Compound, Space group, System, Functional, Remark, Result
CuNi3SbSn2 (010), Cm, 6.0-Å-thick slab, HSE06, -, calculated band gap 0.00 eV
BiCsSr, P4/nmm, -, PBEsol, doubtful, hole mass (harmonic mean over directions) 0.913 m_e
Au4Bi4InSb2Sn, Pm, -, MACE-MPA-0 (machine-learned potential), -, energy of formation -0.06 eV/atom
Mn2Zn5, -, "(001)-oriented film, thickness ≈ 10 Å, indexed as {11-23} in the underlying hexagonal cell, Cr substituted for the outermost Mn", PBEsol+DMFT, -, largest lasting moment of a d shell in the paramagnet 4.482 μB; largest instantaneous moment of a d shell 4.540 μB
AlGeN2Ti4, P-6m2, -, PET-OMat-S (machine-learned potential), -, elastic constant C44 116.7 GPa; Poisson's ratio (Hill average) 0.239; longitudinal speed of sound in a polycrystal 7.444 km/s; transverse speed of sound in a polycrystal 4.357 km/s; elastic Debye temperature 610.0 K
K2CaSn2S4, C2/m, "(100) surface, 13.0 Å film", HISS, -, electron affinity 2.64 eV
FePt2 (10-10), P-62m, 19.1-Å-thick slab, EAM (force field), -, surface energy 2.41 J/m2
Hg3Te4Zn (100), I-42m, 12.8-Å-thick slab, HSE06, -, calculated smallest direct gap 1.639 eV
B3Ga2P5, Imm2, "neutral B vacancy (VB) (site 2 of 2), 30-atom supercell, referenced to the pure elements", HSE06, doubtful: it includes the strain energy of another functional's geometry, defect formation energy 3.58 eV
Ir2La3, R-3, -, HSE06, -, density of states within about 0.4 eV of the Fermi level 0.646 states/eV per atom
As2HfMnO8, I-4m2, "neutral Mn antisite on the As site (MnAs) (site 2 of 2), 36 atoms per supercell", HSE06, not the ground state, calculated gap between filled and empty levels 1.494 eV; net spin moment of the cell 17 μB; largest spin moment on one atom 4.479 μB
Co2Ni2Pd (110), I4/mmm, 5.4-Å-thick slab, r²SCAN, -, density of states within about 0.2 eV of the Fermi level 1.069 states/eV per atom; spin polarisation near the Fermi level -74.59 %; largest spin moment on one atom 2.219 μB